Calculated properties

[vdW-DF2] Mg-Zr-Ni compound Mg2ZrNi9 (space group R-3m), substitutional Hf on the Zr site (Hf_Zr), site fraction 1/4: density of states within about 0.4 eV of the Fermi level = 0.992 states/eV per atom
[rVV10+SOC] YTiIr2Al (space group I-4m2), neutral Y vacancy, 25-atom cell: density of states within about 0.4 eV of the Fermi level = 0.671 states/eV per atom
[HISS] La2AsSe (space group I4_1/amd), neutral Se monovacancy (V_Se), 32-atom simulation cell: density of states within about 0.4 eV of the Fermi level = 0.339 states/eV per atom
[LDA] tin germanide (Sn3Ge13) (space group Cm): density of states within about 0.4 eV of the Fermi level = 0.125 states/eV per atom